Simulation summary

Li2GeMoN4 (space group I-4), +1% biaxial strain in the (001) plane by PET-OMAD-S (machine-learned potential) → energy relative to the unstrained cell 0.675 meV/atom, mean in-plane stress, positive in tension 0.944 GPa
K2GeCl6 (space group I4/m), +3% shear strain between [100] and [001] by r2SCAN → energy relative to the unstrained cell 0.521 meV/atom, shear stress 0.230 GPa
Cl4CsKPd (space group Pmmm), under biaxial strain of +3% in the (001) plane, other dimensions fixed by LDA → energy relative to the unstrained cell 7.036 meV/atom, mean in-plane stress, positive in tension 1.162 GPa
La2NbAsO8 (space group I-4m2), -1% biaxial strain in the (100) plane by PBEsol → energy relative to the unstrained cell 2.727 meV/atom, mean in-plane stress, positive in tension -2.869 GPa